Computed values

Task: estimate the r2SCAN+rVV10 result for rhombohedral MgCdTeSe [R3m].
Answer: energy offset between the first and second valence bands 0.00 eV

Q: What does r2SCAN+rVV10 give for tetragonal Na$_{4}$VSe$_{4}$ [P4$_{2}$/nmc]?
A: The closest V–Se contact distance is 2.33 angstrom and the closest Na–Se contact distance is 2.94 angstrom.

Q: What does DFT (r2SCAN) give for tetragonal Y$_{2}$Rh$_{3}$IrSi$_{4}$ [P$\bar{4}$m2]?
A: The plasma frequency ω$_{p}$ is 3.73 eV, the rms band velocity at the Fermi level is 4.49 ×10⁵ m/s, the product of electrical resistivity ρ and carrier mean free path λ is 19.1 ×10⁻¹⁶ Ω m², the ħω_p,min is 3.59 eV, the highest plasma frequency ω$_{p}$ in any direction is 3.98 eV and the product of bulk resistivity and mean free path (ρ$_{0λ}$) along the optimal axis is 17.1 ×10⁻¹⁶ Ω m².

Task: estimate the DFT (r2SCAN) result for tetragonal La$_{2}$PdAu$_{3}$Zn$_{4}$ [P$\bar{4}$m2].
Answer: ρλ along the worst axis 29.4 ×10⁻¹⁶ Ω m²

Task: estimate the r2SCAN+rVV10 result for monoclinic Na$_{2}$La$_{2}$PaSe$_{6}$ [C2/m].
Answer: energy above hull (E$_{hull}$) 63 meV per atom, atomization energy per atom 4.95 eV atom⁻¹, mass density 5.22 g/cc and energy of formation including the spin-orbit interaction -1.880 eV atom⁻¹

Task: estimate the r2SCAN+rVV10 result for Y4BiAsTe2 [P2/m].
Answer: width of the photon-energy range with hyperbolic dispersion 0.00 eV and average interband ε₂ between 800 and 2500 nm 5.9

Q: What does r2SCAN+rVV10 give for HgIn4Te3 [Pmn21]?
A: The formation energy is -0.22 eV atom⁻¹.

Task: estimate the hybrid DFT (HSE06) result for orthorhombic YNbIr$_{2}$Sb$_{2}$ [Pmn2$_{1}$].
Answer: calculated smallest direct gap 1.69 eV, calculated energy gap including spin-orbit interaction 1.09 eV and calculated direct gap E$_{g}$,dir with spin-orbit coupling included 1.59 eV

Task: estimate the DFT (r2SCAN) result for rhombohedral Sc$_{4}$PdAgZn$_{2}$ [R$\bar{3}$m].
Answer: plasma frequency ω$_{p}$ 4.76 eV, rms band velocity at the Fermi level 5.12 ×10⁵ m/s, product of electrical resistivity ρ and carrier mean free path λ 11.4 ×10⁻¹⁶ Ω m², ħω_p,min 4.68 eV, highest plasma frequency ω$_{p}$ in any direction 4.80 eV and product of bulk resistivity and mean free path (ρ$_{0λ}$) along the optimal axis 11.3 ×10⁻¹⁶ Ω m²

Q: What does DFT (r2SCAN) give for monoclinic SmPtF$_{7}$ [P2$_{1}$/c]?
A: The elastic constant C$_{46}$ is -21.5 GPa.

Task: estimate the r2SCAN+U result for monoclinic CsK$_{2}$Mn(PO$_{4}$)$_{2}$ [C2/m].
Answer: maximum integrated spin magnetization within an atomic sphere 3.42 μB

Q: What does DFT (r2SCAN) give for tetragonal Ni$_{5}$GeSb [P4/mmm]?
A: The wavelength of the reflectance dip is 440 nm and the R at the reflectance dip is 41 %.

Q: What does DFT (r2SCAN) give for tetragonal Ca$_{2}$HfPt$_{7}$P$_{3}$ [I$\bar{4}$m2]?
A: The number of electrons in occupied 5d states per Hf atom is 2.9, the centroid of the occupied Hf 5d PDOS (E$_{F}$ = 0) is -4.34 eV, the number of electrons in occupied 5d states per Pt atom is 8.9, the centroid of the occupied Pt 5d PDOS (E$_{F}$ = 0) is -4.16 eV, the number of electrons in occupied 3p states per P atom is 3.9 and the centroid of the occupied P 3p PDOS (E$_{F}$ = 0) is -4.94 eV.

Q: What does DFT (r2SCAN) give for tetragonal Ni$_{3}$Pt$_{4}$Si [I4/mmm]?
A: The magnetization M is 0.39 Bohr magnetons per atom.

Q: What does DFT (r2SCAN) give for tetragonal TiTaCu$_{2}$Ge$_{4}$ [P4mm]?
A: The density of states at the Fermi energy including spin-orbit interaction is 0.18 per eV per atom.

Q: What does DFT (r2SCAN) give for orthorhombic La$_{3}$Mg$_{4}$Ir$_{4}$ [Immm]?
A: The bulk modulus K is 88 GPa.

Task: estimate the DFT (r2SCAN) result for rhombohedral ScTiP$_{2}$ [R$\bar{3}$m].
Answer: unscreened Drude plasma frequency ħω_p 4.45 eV, minimum unscreened plasma energy over polarizations 4.34 eV, lowest-energy plasmon 18.71 eV, solar energy absorption of an opaque layer 52 %, fraction of daylight transmitted by a 10-nm-thick film 33 % and width of the photon-energy range with hyperbolic dispersion 0.00 eV

Q: What does DFT (r2SCAN) give for hexagonal LaRh$_{3}$Zn$_{2}$ [P6/mmm]?
A: The electric field gradient V$_{zz}$ at Zn is -7.50 ×10²¹ V/m², the η$_{Q}$(Zn) is 0.00, the size of the Zn NMR quadrupolar coupling C$_{Q}$ is 22.1 MHz and the highest NQR transition frequency for Zn is 6.63 MHz.

Task: estimate the r2SCAN+rVV10 result for orthorhombic FrCl$_{3}$ [Pnma].
Answer: energy offset between the first and second valence bands 0.00 eV

Task: estimate the r2SCAN+rVV10 result for orthorhombic Rb$_{2}$PdBrCl$_{3}$ [Amm2].
Answer: elastic constant C$_{44}$ 11.2 GPa, elastic constant C$_{55}$ 10.3 GPa and elastic constant C$_{66}$ 10.0 GPa

Task: estimate the r2SCAN+rVV10 result for cubic Bi$_{3}$In$_{5}$S$_{12}$ [Ia$\bar{3}$d].
Answer: average Bi Bader charge 1.47 e, average In Bader charge 1.39 e and average S Bader charge -0.95 e

Task: estimate the r2SCAN+rVV10 shifted to the HSE06 gap result for CsMgPdCl6 [C2].
Answer: long-wavelength index of refraction 1.85, optical permittivity ε$_{opt}$ 3.43, n(589 nm) 1.88, long-wavelength birefringence 0.088, birefringence Δn at 589 nm 0.075 and direct absorption edge (α = 1 μm⁻¹) 1.91 eV

Q: What does DFT (r2SCAN) give for monoclinic Sc$_{5}$Se$_{2}$ [C2/c]?
A: The elastic constant C$_{46}$ is -13.9 GPa.

Task: estimate the DFT (r2SCAN) result for cubic SrAg$_{3}$Pd$_{4}$O$_{12}$ [Im$\bar{3}$].
Answer: magnetization M 0.03 Bohr magnetons per atom